Computed values

Within RPBE ΔSCF on r²SCAN+rVV10 geometries, a surface Mo atom (bonded to 10 Mo, and to Cl and W of the adsorbate; 0.1 Å above the adsorbate-free surface's top heavy atom) beside intact adsorbed WOCl4 on pristine Mo(110) (coverage 0.89 per nm²) (remark: its lab check passed, but had no case like this; partly dissociated, with a bond stretched by over 18%; at best metastable, as a reacted form is lower) is found to have a Mo 3d5/2 binding energy (referenced to the Fermi level, calibrated to one measured line) of 227.68 eV and a XPS chemical shift of Mo 3d5/2 from the substrate component of -0.22 eV.